With DFT (r2SCAN), we obtain for cubic antiperovskite Ca3AuN an elastic shear modulus of 32 GPa and an elastic modulus of 81 GPa.